DFT results

crystal; symmetry; system; method; remark; formation energy [eV atom⁻¹]
W2VNbGe4Si4; #47; (1,1) superlattice; PBE; -; -0.21
In2Al2As2BiSb; #25; (2,2) superlattice; PBEsol; -; -0.12
calcite-type InBO3; R-3c; -; LDA; doubtful: it includes the strain energy of another functional's geometry; -2.30
MoWSe2S2; #156; (2,2) superlattice; PBE+D3(BJ); -; -0.79
IrNi2Cu3; P3m1; -; AM05; doubtful: it includes the strain energy of another functional's geometry; 0.11
InAlAsP; Pmm2; -; PBE; -; -0.38
SnBiPtPd; #187; (2,2) superlattice; PET-OMAD-S (machine-learned potential); -; -0.41
MgPbSe2; #186; -; PBE; doubtful: it includes the strain energy of another functional's geometry; -0.78
Pt2SrBaAsP; #156; (1,1) superlattice; PBEsol; -; -1.01
Ni2YLaC4; #25; (2,2) superlattice; PET-OMat-S (machine-learned potential); -; -0.34
Fe2SiP; #26; -; PBEsol; -; -0.63
HfTaZr2Nb2N6; P3m1; 1 + 1 superlattice; PBE; -; -1.33
CoPdPtNi2; Pm; 1 + 1 superlattice; r2SCAN; doubtful: it includes the strain energy of another functional's geometry; 0.01
GaSb; -; 2D sheet; SevenNet-l3i5 (machine-learned potential); doubtful: it includes the strain energy of another functional's geometry; 0.19
Tl2PbGeTe2; -; 2D sheet; PET-MAD-S 1.6 (machine-learned potential); doubtful: it includes the strain energy of another functional's geometry; -0.03
VLi2Se2; #42; -; SevenNet-l3i5 (machine-learned potential); -; -0.80